Simulation summary

compound & space group & theory & result \\
\hline
Cs2PtS2 & Immm & PET-OMAD-S (machine-learned potential) & volume 27.9 Å³ per atom \\
tetragonal HgAg₂GeTe₄ & I4̄2m & r2SCAN meta-GGA & lowest optical phonon at the zone centre (negative if imaginary) 21.03 cm⁻¹ \\
trigonal Al₁₀TaNb & P312 & LDA+SOC & formation energy -0.19 eV per atom \\
tetragonal CdRb₂F₄ & I4/mmm & HSE06+BSE & binding energy of the lowest direct exciton 1.540 eV; energy of the lowest bright exciton 5.402 eV; refractive index at 589 nm with excitons 1.557 \\
tetragonal ZnCuAgSiTe₄ & I4̄ & DFT (PBEsol) & bulk modulus 55 GPa \\
tetragonal Al₂Ni₄TiSc & P4/mmm & MACE-MPA-0 (machine-learned potential) & bulk modulus 140 GPa \\
Nb2Ta & C2/m & MACE-MPA-0 (machine-learned potential) & formation energy 0.00 eV per atom \\
hexagonal SnRh & P6₃/mmc & HSE06 hybrid DFT & computed band gap 0.00 eV \\
monoclinic Pd₈Mo₃Nb & C2/m & r2SCAN meta-GGA & bulk modulus 232 GPa \\
LaSi2 & P6/mmm & DFT (PBEsol) & volume 20.9 Å³ per atom \\
orthorhombic RhHf & Cmcm & DFT (PBEsol) & lowest optical phonon at the zone centre (negative if imaginary) 81.30 cm⁻¹ \\
GaB4As3Sb2 & R3m & DFT (PBEsol) & volume 17.1 Å³ per atom \\